Computed values

| crystal | space group | system | method | range of the isomer shifts of ¹⁹³Ir's sites [mm/s] |
|---|---|---|---|---|
| IrSi64 | R-3m | element: Ir | r2SCAN meta-GGA | 0.00 |